First-principles data

| crystal | space group | case | theory | result |
|---|---|---|---|---|
| ZnBeSeTe | Ima2 | - | PET-OMAD-S (machine-learned potential) | polycrystalline transverse sound velocity 2.488 km/s; Debye characteristic temperature from elastic data 293.4 K |
| GaHfB4 | Immm | - | AM05 | E_form -0.30 eV/atom |
| TaNiF6 | P4/mmm | P4/mmm order with 67% unlike pairs | hybrid DFT (HSE06) | highest spin magnetic moment among all atomic sites 1.849 μB |
| Mo2NbTa3 | I4/mmm | I4/mmm order with 67% unlike pairs | TM | mean density of states in a window of roughly ±0.4 eV centred on E_F 1.003 states/eV per atom; ΔE vs. P4/mmm order 10.46 meV atom⁻¹ |